ordered In₀.₅Ga₀.₅N (P3m1) / LDA / bulk modulus B0 163 GPa
CsAgFCl (P4/mmm) / PET-MAD-S 1.6 (machine-learned potential) / bulk modulus B0 22 GPa
ordered InP₀.₂₅As₀.₇₅ (P3m1) / PBE / bulk modulus B0 51 GPa
WS₂ (P3̄m1) / LDA / bulk modulus B0 66 GPa; vs measured: WS2 (P63/mmc): bulk modulus = 61 GPa